Relaxed structures from a DFT study of a regular N atom (as a self-trapping site) near the interface of SiO2 on Si3N4

They can include metastable forms and reference structures, such as a clean host or a free molecule. Learned potentials proposed many of the starting structures, and made any amorphous part.

A periodic cell (H11N81O75Si97, charge -2), relaxed in r2SCAN:
264
Lattice="11.3 0 0 0 11.3 0 0.0291 0.0511 25.4063" pbc="T T T"
O 6.294 10.083 0.1
Si 6.873 8.568 0.221
N 1.768 6.427 0.32
Si 3.217 9.662 0.301
O 10.519 10.544 0.299
O 8.99 5.889 0.36
N 10.707 7.827 0.411
Si 9.637 2.208 0.673
O 5.007 5.864 0.751
N 4.19 8.293 0.781
O 11.094 2.905 0.883
N 1.681 9.206 0.883
Si 1.163 1.975 1.031
Si 6.14 4.748 1.074
N 3.783 11.074 1.061
N 8.319 3.061 1.285
Si 3.48 3.808 1.325
Si 5.52 10.857 1.258
Si 10.005 6.586 1.422
N 6.286 0.989 1.562
O 2.56 2.508 1.637
N 5.097 3.46 1.676
N 9.269 0.817 1.792
N 6.644 7.893 1.789
Si 10.637 11.08 1.871
N 11.193 5.47 1.993
Si 1.517 6.096 1.957
Si 7.782 1.549 2.057
N 0.682 0.841 2.18
N 2.717 4.957 2.314
Si 5.042 8.332 2.344
N 7.117 5.238 2.427
Si 1.322 9.114 2.6
Si 5.515 2.098 2.683
Si 8.039 3.845 2.808
N 10.997 9.718 2.836
N 5.226 9.969 2.755
N 9.16 7.084 2.905
Si 3.769 10.917 2.858
Si 7.407 6.888 2.961
H 10.272 9.024 2.985
N 1.512 7.465 3.092
N 7.072 2.488 3.386
H 3.687 6.749 3.43
N 4.336 1.133 3.53
Si 10.982 4.596 3.473
N 2.398 10.112 3.521
N 0.884 3.402 3.707
N 4.416 7.412 3.65
Si 0.7 1.675 3.798
N 9.479 3.835 3.753
Si 2.422 4.217 3.835
H 9.734 1.905 4.109
N 10.45 1.258 4.407
N 11.182 5.974 4.638
Si 9.69 6.727 4.568
N 6.834 7.379 4.561
N 3.624 3.437 4.665
N 1.96 1.111 4.822
Si 1.423 6.811 4.773
Si 3.54 1.805 4.928
N 2.446 5.519 4.865
Si 5.241 7.167 5.149
Si 1.898 10.699 5.109
N 8.475 5.571 5.156
H 7.385 2.467 5.26
Si 9.028 4.015 5.486
N 0.317 10.431 5.67
Si 10.261 0.34 5.787
N 9.271 7.827 5.841
Si 7.793 6.876 5.924
N 8.053 2.714 5.995
N 4.926 5.654 5.966
Si 3.454 4.706 6.089
N 1.867 7.697 6.204
H 10.959 4.878 6.341
N 3.085 10.173 6.269
N 8.885 10.737 6.295
N 4.165 1.545 6.509
N 5.058 8.27 6.528
H 5.548 10.668 6.537
N 10.236 4.23 6.632
Si 3.356 8.533 6.793
Si 9.269 9.137 6.906
Si 4.282 11.212 7.023
N 10.743 0.898 7.298
Si 5.809 5.301 7.414
N 7.02 6.6 7.405
Si 0.353 10.674 7.377
Si 4.354 3.023 7.476
N 2.241 5.184 7.453
Si 7.423 2.524 7.606
N 6.068 3.584 7.661
N 7.675 9.201 7.748
Si 1.832 6.79 7.756
Si 6.314 8.167 7.843
Si 7.917 10.95 7.791
N 6.755 0.945 8.014
N 10.753 9.325 7.959
N 1.616 0.231 8.161
N 0.623 3.164 8.328
Si 10.289 3.795 8.251
N 3.158 7.73 8.334
Si 0.522 1.511 8.436
N 8.929 2.756 8.526
Si 2.027 4.041 8.701
N 4.916 5.585 8.839
N 4.188 11.059 8.758
N 3.365 3.015 8.931
N 0.6 7.008 8.981
N 8.887 11.197 9.189
Si 0.248 8.657 9.31
Si 5.616 0.564 9.423
Si 4.284 7.034 9.441
N 5.593 8.176 9.456
Si 2.579 11.064 9.481
Si 9.384 1.5 9.601
H 5.189 4.926 9.556
N 10.24 4.891 9.571
N 1.694 9.608 9.897
N 11.055 1.286 9.987
H 9.344 4.965 10.03
N 1.7 4.827 10.224
Si 0.262 5.768 10.199
N 6.503 10.628 10.252
N 5.219 1.743 10.466
Si 3.679 2.291 10.516
N 2.348 1.062 10.714
Si 8.049 11.191 10.67
Si 5.862 9.176 10.821
N 10.889 8.741 10.899
N 8.424 1.594 10.999
N 3.834 6.527 11.046
H 8.787 7.092 11.028
Si 0.649 0.918 11.374
Si 2.897 5.05 11.411
Si 1.154 9.273 11.481
N 3.606 3.532 11.801
N 11.155 6.294 11.838
Si 9.969 7.583 11.752
N 4.453 9.22 11.909
O 7.006 8.754 11.952
N 8.698 10.772 12.246
Si 3.745 7.685 12.309
N 0.9 10.721 12.31
N 2.018 8.077 12.437
Si 9.067 1.191 12.497
N 10.762 1.647 12.615
O 2.214 5.491 12.839
O 5.632 4.764 12.943
Si 1.121 6.674 12.944
Si 7.413 9.969 12.993
N 6.075 11.099 13.058
Si 4.529 3.575 13.269
N 9.62 8.199 13.317
Si 4.59 10.291 13.302
H 10.134 9.063 13.465
O 3.237 11.16 13.552
O 8.043 1.656 13.704
O 5.399 2.299 13.711
N 4.661 7.09 13.753
Si 1.669 10.791 13.813
Si 6.013 6 13.904
O 7.472 6.775 13.903
Si 6.5 1.182 13.971
Si 0.109 1.941 14.134
O 1.206 3.12 14.191
O 0.783 6.929 14.53
Si 8.421 7.979 14.508
O 0.899 0.619 14.654
O 3.612 3.816 14.661
O 1.474 9.487 14.729
N 7.566 9.466 14.65
N 4.832 9.585 14.903
O 10.277 2.27 15.231
Si 4.502 7.955 15.235
O 6.196 5.208 15.328
Si 2.257 3.329 15.416
O 6.401 0.554 15.495
Si 1.504 8.058 15.454
Si 6.283 10.215 15.617
O 3.027 7.662 15.816
O 9.122 7.789 15.96
O 2.438 1.903 16.247
O 5.593 7.435 16.357
O 1.509 4.372 16.476
Si 6.311 6.013 16.713
Si 10.253 2.016 16.813
O 10.466 5.776 16.825
O 0.807 8.239 16.901
O 8.765 1.542 17.159
Si 9.29 6.808 17.223
O 6.179 9.965 17.239
Si 1.7 0.909 17.349
O 0.092 0.975 17.272
Si 0.195 4.675 17.413
O 7.801 6.149 17.352
O 1.975 10.583 17.479
O 10.58 3.365 17.616
O 5.469 5.146 17.751
Si 1.221 9.264 18.095
O 4.699 2.783 18.338
Si 7.982 1.785 18.539
O 7.291 3.254 18.572
O 9.682 7.517 18.647
Si 5.847 10.766 18.606
O 4.388 0.153 18.747
O 6.838 0.708 18.724
O 2.272 1.571 18.723
Si 5.809 3.907 18.71
O 11.101 9.727 18.739
O 0.584 5.148 18.898
Si 3.841 1.64 19.103
O 2.091 8.405 19.199
Si 9.989 8.851 19.531
O 9.058 1.489 19.704
O 8.569 9.583 19.76
O 6.041 9.833 19.929
O 5.733 4.59 20.168
O 3.832 6.545 20.186
Si 0.74 4.971 20.494
Si 2.507 7.461 20.472
O 3.946 2.115 20.644
O 1.845 3.803 20.686
Si 7.379 9.827 20.85
O 1.322 6.432 20.945
O 10.612 8.727 21.037
Si 4.835 5.594 21.062
Si 8.975 0.976 21.237
O 10.659 4.53 21.281
Si 3.133 3.231 21.484
O 7.673 11.309 21.496
O 10.248 0.046 21.594
O 2.895 8.435 21.715
O 5.803 6.517 21.939
O 8.959 2.395 22.026
O 3.984 4.532 21.951
O 7.289 8.68 21.991
Si 10.844 9.938 22.126
O 1.125 10.239 22.349
Si 10.054 3.527 22.454
O 2.66 2.425 22.774
Si 6.824 7.366 22.856
O 11.293 2.634 22.957
Si 2.184 9.173 22.96
O 8.101 6.439 23.248
O 10.128 9.435 23.475
Si 1.41 2.892 23.66
O 9.36 4.307 23.693
O 1.444 4.574 23.71
O 1.258 8.12 23.777
O 3.662 6.497 23.976
O 3.219 9.784 24.051
Si 8.341 5.333 24.434
N 6.111 7.733 24.36
Si 2.521 5.463 24.568
H 9.521 1.787 24.702
O 1.511 1.822 24.87
O 6.934 4.718 24.997
Si 4.704 7.107 25.102
Si 9.961 9.23 25.072
O 3.332 4.198 25.171
O 8.436 8.85 25.295
Si 1.063 7.951 25.376

A periodic cell (H11N81O75Si97, charge -2), relaxed in r2SCAN:
264
Lattice="11.3 0 0 0 11.3 0 0.0291 0.0511 25.4063" pbc="T T T"
O 6.325 10.146 0.114
Si 6.886 8.623 0.23
N 1.815 6.477 0.325
Si 3.231 9.738 0.288
O 10.51 10.591 0.312
O 9.005 5.923 0.362
N 10.738 7.865 0.412
Si 9.655 2.261 0.681
O 5.004 5.934 0.784
N 4.205 8.374 0.797
O 11.111 2.955 0.91
N 1.69 9.276 0.852
Si 1.173 2.014 1.046
Si 6.138 4.814 1.085
N 3.801 11.156 1.054
N 8.331 3.114 1.276
Si 3.496 3.832 1.304
Si 5.533 10.925 1.257
Si 10.03 6.622 1.407
N 6.293 1.055 1.581
O 2.584 2.534 1.638
N 5.107 3.522 1.705
N 9.283 0.877 1.817
N 6.651 7.969 1.814
Si 10.638 11.131 1.88
N 11.227 5.509 1.978
Si 1.548 6.139 1.951
Si 7.797 1.611 2.061
N 0.692 0.886 2.202
N 2.732 4.962 2.308
N 7.13 5.293 2.423
Si 5.054 8.425 2.365
Si 1.33 9.197 2.561
Si 5.54 2.165 2.703
Si 8.064 3.905 2.799
N 11.005 9.769 2.836
N 5.232 10.069 2.769
N 9.178 7.115 2.89
Si 3.779 11.032 2.86
Si 7.422 6.936 2.953
H 10.292 9.058 2.962
N 1.505 7.547 3.055
N 7.095 2.558 3.39
Si 11.01 4.617 3.441
H 3.652 6.905 3.479
N 2.409 10.195 3.475
N 4.33 1.273 3.591
N 0.909 3.425 3.715
N 9.523 3.849 3.717
N 4.442 7.499 3.68
Si 0.734 1.694 3.834
Si 2.414 4.245 3.834
H 9.749 1.849 4.141
N 10.504 1.264 4.462
Si 9.694 6.715 4.536
N 11.2 5.994 4.615
N 6.865 7.389 4.571
N 2.457 5.673 4.706
Si 1.382 6.923 4.721
N 2.002 1.143 4.871
N 3.478 3.53 4.954
Si 3.564 1.867 5.085
N 8.472 5.549 5.104
Si 1.937 10.715 5.089
H 7.473 2.433 5.204
Si 5.281 7.222 5.163
Si 9.075 4.014 5.456
N 0.388 10.407 5.675
Si 10.349 0.303 5.824
N 9.315 7.77 5.84
N 8.144 2.677 5.937
Si 3.349 4.989 5.947
Si 7.828 6.85 5.923
N 4.905 5.676 5.998
H 5.629 10.723 6.097
N 1.893 7.693 6.199
N 3.134 10.131 6.178
N 8.991 10.655 6.278
H 10.904 4.984 6.393
N 5.114 8.291 6.546
N 4.253 1.525 6.617
N 10.223 4.278 6.645
Si 3.398 8.528 6.799
Si 4.421 11.104 6.83
Si 9.37 9.066 6.911
N 2.318 5.138 7.345
N 10.805 0.824 7.354
Si 5.844 5.257 7.41
N 7.04 6.554 7.386
Si 0.438 10.631 7.402
Si 7.533 2.453 7.534
N 6.13 3.54 7.554
Si 1.866 6.764 7.73
N 7.759 9.139 7.75
N 6.871 0.822 7.828
Si 8.069 10.88 7.766
Si 6.374 8.14 7.868
N 10.834 9.26 7.935
Si 4.741 2.548 8.033
N 1.693 0.181 8.196
N 0.648 3.107 8.235
Si 10.313 3.733 8.238
N 3.216 7.652 8.296
Si 0.567 1.447 8.535
N 8.969 2.676 8.505
N 4.372 10.74 8.511
Si 2.011 4.01 8.615
N 4.954 5.517 8.828
N 3.341 3.059 8.857
N 0.613 6.925 8.907
Si 5.718 0.341 9.15
N 8.914 11.153 9.232
Si 0.318 8.59 9.302
Si 4.333 6.981 9.436
Si 2.759 10.896 9.414
N 10.248 4.837 9.55
N 5.645 8.117 9.467
N 5.272 1.886 9.582
H 5.274 4.915 9.578
Si 9.432 1.466 9.674
N 1.769 9.49 9.867
N 11.094 1.341 10.07
H 9.433 4.736 10.138
N 1.736 4.819 10.118
Si 0.269 5.718 10.17
N 6.456 10.63 10.279
Si 3.729 2.189 10.377
N 2.946 0.743 10.602
Si 8.026 11.174 10.691
Si 5.832 9.14 10.841
N 10.908 8.694 10.851
N 8.332 1.579 10.98
N 3.864 6.472 11.015
H 8.796 7.062 10.984
Si 2.933 4.975 11.319
Si 1.145 9.318 11.471
Si 0.643 1.305 11.677
N 3.721 3.456 11.655
Si 9.974 7.555 11.714
N 11.158 6.249 11.792
O 6.978 8.73 11.95
N 4.421 9.158 11.897
Si 3.716 7.625 12.289
N 0.825 10.736 12.29
N 8.577 10.786 12.286
N 2.01 8.032 12.406
Si 8.856 1.219 12.563
N 10.436 1.696 12.748
O 2.219 5.41 12.734
Si 1.135 6.616 12.895
O 5.591 4.673 12.982
Si 7.323 9.946 13.015
N 5.963 11.049 13.059
Si 4.43 3.525 13.257
N 9.581 8.171 13.275
Si 4.484 10.232 13.305
H 10.112 9.025 13.441
O 3.162 11.104 13.595
O 7.79 1.698 13.717
O 5.174 2.183 13.706
N 4.623 7.018 13.739
Si 1.561 10.817 13.789
Si 5.978 5.936 13.911
O 7.432 6.722 13.88
Si 6.314 1.121 14.012
Si 11.304 1.975 14.134
O 1.017 3.232 14.314
O 0.769 6.872 14.478
Si 8.383 7.937 14.472
O 3.492 3.815 14.612
O 0.811 0.643 14.665
N 7.495 9.412 14.655
O 1.368 9.479 14.703
N 4.766 9.512 14.898
Si 4.437 7.888 15.217
O 10.203 2.268 15.302
O 6.173 5.17 15.347
Si 2.159 3.349 15.439
Si 1.439 8.044 15.402
O 6.263 0.481 15.525
Si 6.199 10.137 15.634
O 2.955 7.622 15.779
O 9.094 7.743 15.922
O 2.38 1.916 16.252
O 5.523 7.392 16.355
O 1.515 4.399 16.569
Si 6.27 5.992 16.722
Si 10.226 2.009 16.862
O 10.417 5.747 16.851
O 0.765 8.215 16.873
O 8.735 1.529 17.212
Si 9.251 6.798 17.214
Si 1.658 0.898 17.338
O 0.051 0.951 17.322
O 6.118 9.911 17.265
O 7.755 6.157 17.366
Si 0.165 4.672 17.456
O 1.953 10.569 17.454
O 10.583 3.345 17.692
O 5.433 5.13 17.769
Si 1.194 9.247 18.055
O 4.67 2.767 18.355
Si 7.941 1.772 18.571
O 7.25 3.24 18.611
O 9.632 7.535 18.634
Si 5.811 10.741 18.621
O 6.809 0.677 18.74
O 2.242 1.545 18.724
Si 5.772 3.896 18.73
O 11.086 9.717 18.725
O 4.357 0.135 18.78
O 0.528 5.197 18.938
Si 3.803 1.625 19.11
O 2.064 8.394 19.177
Si 9.967 8.86 19.518
O 9.011 1.503 19.748
O 8.558 9.609 19.773
O 6.019 9.822 19.956
O 5.703 4.591 20.188
O 3.825 6.567 20.194
Si 0.713 5.003 20.519
Si 2.494 7.481 20.461
O 3.903 2.122 20.651
O 1.807 3.82 20.707
Si 7.365 9.84 20.859
O 1.323 6.453 20.979
O 10.595 8.746 21.032
Si 4.816 5.609 21.073
Si 8.948 0.986 21.271
O 10.637 4.561 21.322
Si 3.107 3.249 21.483
O 7.652 11.312 21.533
O 10.23 0.066 21.621
O 2.896 8.474 21.694
O 3.951 4.556 21.962
O 5.787 6.523 21.967
O 7.288 8.69 22.002
O 8.945 2.402 22.072
Si 10.838 9.953 22.118
O 1.118 10.263 22.346
Si 10.036 3.544 22.476
O 2.65 2.454 22.791
Si 6.815 7.386 22.863
Si 2.196 9.21 22.941
O 11.283 2.666 22.989
O 8.095 6.463 23.261
O 10.144 9.45 23.485
Si 1.405 2.924 23.673
O 9.345 4.319 23.724
O 1.447 4.607 23.746
O 1.289 8.144 23.769
O 3.687 6.546 23.985
O 3.232 9.832 24.037
Si 8.338 5.363 24.443
N 6.122 7.78 24.379
Si 2.549 5.501 24.561
H 9.554 1.814 24.721
O 1.511 1.856 24.888
O 6.922 4.771 25.014
Si 4.71 7.171 25.122
Si 9.977 9.267 25.078
O 3.376 4.237 25.157
O 8.457 8.877 25.327
Si 1.092 7.994 25.365

A periodic cell (H11N81O75Si97, charge -1, net moment 1 μB), relaxed in r2SCAN:
264
Lattice="11.3 0 0 0 11.3 0 0.0291 0.0511 25.4063" pbc="T T T"
O 6.312 10.145 0.122
Si 6.877 8.623 0.233
N 1.804 6.473 0.329
Si 3.221 9.735 0.293
O 10.506 10.589 0.309
O 9 5.91 0.362
N 10.726 7.863 0.414
Si 9.64 2.256 0.678
O 4.997 5.93 0.785
N 4.194 8.37 0.802
O 11.095 2.95 0.917
N 1.68 9.271 0.857
Si 1.161 2.013 1.046
Si 6.129 4.808 1.081
N 3.787 11.152 1.067
N 8.315 3.106 1.28
Si 3.486 3.83 1.31
Si 5.52 10.92 1.266
Si 10.019 6.618 1.404
N 6.279 1.048 1.597
O 2.569 2.534 1.649
N 5.096 3.518 1.712
N 9.27 0.871 1.815
N 6.638 7.967 1.818
Si 10.627 11.128 1.875
N 11.215 5.507 1.985
Si 1.537 6.134 1.952
Si 7.785 1.604 2.066
N 0.683 0.883 2.205
N 2.724 4.961 2.319
N 7.119 5.288 2.424
Si 5.041 8.421 2.367
Si 1.315 9.193 2.561
Si 5.529 2.162 2.713
Si 8.05 3.9 2.797
N 10.991 9.768 2.837
N 5.218 10.063 2.782
Si 7.408 6.931 2.949
N 9.164 7.11 2.891
Si 3.766 11.026 2.868
H 10.278 9.054 2.95
N 1.491 7.544 3.059
N 7.085 2.553 3.4
Si 10.996 4.615 3.443
H 3.638 6.896 3.474
N 2.394 10.188 3.486
N 4.317 1.27 3.61
N 0.895 3.424 3.725
N 9.507 3.846 3.723
N 4.424 7.492 3.683
Si 0.721 1.693 3.828
Si 2.399 4.244 3.84
H 9.737 1.858 4.112
N 10.482 1.271 4.45
Si 9.677 6.715 4.533
N 11.182 5.993 4.624
N 6.847 7.381 4.575
N 2.441 5.672 4.716
Si 1.363 6.921 4.718
N 1.98 1.14 4.885
N 3.455 3.526 4.974
Si 3.543 1.863 5.095
N 8.458 5.546 5.11
Si 1.915 10.711 5.088
H 7.442 2.439 5.215
Si 5.264 7.212 5.16
Si 9.055 4.01 5.453
N 0.354 10.401 5.66
Si 10.313 0.304 5.797
N 9.291 7.771 5.841
Si 7.809 6.842 5.922
N 8.109 2.686 5.953
Si 3.33 4.988 5.953
N 4.892 5.664 6.01
N 1.87 7.699 6.2
N 3.112 10.133 6.194
H 5.605 10.698 6.257
N 8.955 10.664 6.277
H 10.886 4.979 6.375
N 4.219 1.526 6.649
N 10.207 4.277 6.642
N 5.092 8.278 6.551
Si 3.377 8.523 6.791
Si 9.331 9.069 6.901
Si 4.357 11.112 6.895
N 10.773 0.833 7.329
N 2.294 5.159 7.354
Si 5.824 5.259 7.425
N 7.027 6.55 7.394
Si 0.395 10.625 7.375
Si 7.516 2.464 7.552
N 6.11 3.536 7.615
Si 1.841 6.782 7.732
N 7.731 9.147 7.754
Si 8.037 10.885 7.767
N 6.844 0.841 7.883
Si 6.354 8.134 7.864
N 10.797 9.267 7.938
N 1.669 0.177 8.138
Si 4.716 2.545 8.059
N 0.631 3.123 8.241
Si 10.295 3.752 8.235
N 3.188 7.671 8.306
Si 0.566 1.459 8.464
N 8.968 2.68 8.512
Si 1.988 4.039 8.616
N 4.297 10.786 8.602
N 4.931 5.531 8.839
N 3.319 3.095 8.861
N 0.595 6.94 8.925
Si 5.698 0.346 9.191
N 8.915 11.153 9.218
Si 0.278 8.602 9.302
Si 4.311 6.998 9.436
Si 2.673 10.93 9.404
N 5.628 8.131 9.467
Si 9.447 1.456 9.65
N 5.17 1.854 9.648
N 10.238 4.84 9.56
H 5.268 4.948 9.596
N 1.735 9.518 9.86
N 11.129 1.297 10.026
N 1.717 4.821 10.138
H 9.407 4.761 10.128
Si 0.254 5.727 10.182
N 6.469 10.632 10.288
Si 3.635 2.246 10.383
N 2.612 0.892 10.588
Si 8.047 11.171 10.688
Si 5.844 9.139 10.844
N 10.908 8.703 10.876
N 8.394 1.572 10.988
N 3.855 6.486 11.022
H 8.797 7.07 10.996
Si 2.923 4.999 11.332
Si 0.733 1.076 11.514
Si 1.166 9.274 11.465
N 3.682 3.462 11.68
Si 9.971 7.556 11.736
N 11.155 6.253 11.809
O 6.994 8.727 11.949
N 4.431 9.178 11.902
Si 3.732 7.638 12.3
N 0.926 10.728 12.275
N 8.634 10.759 12.265
N 2.014 8.027 12.402
Si 8.973 1.184 12.541
N 10.595 1.623 12.687
O 2.217 5.414 12.754
O 5.59 4.709 12.947
Si 1.134 6.617 12.91
Si 7.37 9.94 13.012
N 6.018 11.058 13.049
Si 4.473 3.531 13.252
N 9.594 8.165 13.299
Si 4.541 10.243 13.318
H 10.13 9.01 13.476
O 5.292 2.215 13.649
O 3.216 11.134 13.58
O 7.915 1.656 13.709
N 4.634 7.039 13.741
Si 1.632 10.791 13.807
Si 5.987 5.95 13.906
O 7.441 6.734 13.887
Si 6.408 1.132 13.991
Si 0.031 1.927 14.145
O 1.113 3.128 14.22
O 0.792 6.874 14.493
Si 8.394 7.937 14.497
O 3.54 3.779 14.61
O 0.844 0.601 14.655
N 7.525 9.424 14.657
O 1.437 9.451 14.684
N 4.799 9.528 14.902
Si 4.469 7.902 15.229
O 10.231 2.262 15.278
O 6.172 5.164 15.329
Si 2.192 3.307 15.414
Si 1.476 8.029 15.426
O 6.315 0.503 15.505
Si 6.236 10.16 15.639
O 2.993 7.62 15.802
O 9.102 7.751 15.942
O 2.4 1.887 16.241
O 5.571 7.395 16.341
O 1.496 4.364 16.495
Si 6.292 5.978 16.713
O 10.446 5.755 16.836
Si 10.23 2.005 16.851
O 0.781 8.223 16.874
O 8.737 1.535 17.187
Si 9.269 6.788 17.224
O 0.063 0.953 17.297
O 7.781 6.125 17.348
O 6.135 9.929 17.26
Si 1.671 0.893 17.35
Si 0.18 4.662 17.432
O 1.957 10.566 17.46
O 10.578 3.348 17.662
O 5.442 5.127 17.755
Si 1.199 9.246 18.072
O 4.673 2.774 18.356
Si 7.95 1.777 18.559
O 7.259 3.244 18.597
O 9.646 7.516 18.643
Si 5.817 10.751 18.623
O 6.814 0.687 18.728
O 2.248 1.555 18.724
Si 5.781 3.9 18.729
O 11.082 9.71 18.723
O 4.361 0.142 18.768
O 0.572 5.165 18.91
Si 3.812 1.63 19.116
O 2.072 8.394 19.18
Si 9.969 8.849 19.526
O 9.028 1.496 19.725
O 8.555 9.59 19.769
O 6.021 9.827 19.95
O 5.714 4.6 20.181
O 3.827 6.562 20.196
Si 0.726 4.989 20.504
Si 2.497 7.474 20.466
O 3.914 2.115 20.657
O 1.822 3.813 20.707
Si 7.366 9.838 20.858
O 1.318 6.446 20.959
O 10.6 8.742 21.036
Si 4.822 5.609 21.075
Si 8.957 0.986 21.254
O 10.643 4.552 21.296
Si 3.117 3.244 21.491
O 7.658 11.316 21.514
O 10.235 0.063 21.608
O 2.891 8.466 21.701
O 8.948 2.404 22.047
O 3.964 4.549 21.964
O 5.787 6.527 21.969
O 7.281 8.697 22.007
Si 10.838 9.953 22.12
O 1.117 10.262 22.351
Si 10.037 3.546 22.46
O 2.652 2.451 22.796
Si 6.81 7.391 22.867
Si 2.192 9.207 22.946
O 11.28 2.668 22.982
O 8.091 6.471 23.266
O 10.134 9.453 23.483
Si 1.401 2.925 23.67
O 9.338 4.321 23.705
O 1.444 4.608 23.74
O 1.281 8.143 23.772
O 3.679 6.545 23.989
O 3.225 9.829 24.044
Si 8.332 5.359 24.436
N 6.114 7.781 24.383
Si 2.541 5.499 24.563
H 9.542 1.816 24.716
O 1.501 1.861 24.89
O 6.917 4.766 25.012
Si 4.702 7.168 25.124
Si 9.967 9.266 25.076
O 3.363 4.235 25.165
O 8.448 8.88 25.335
Si 1.081 7.99 25.367
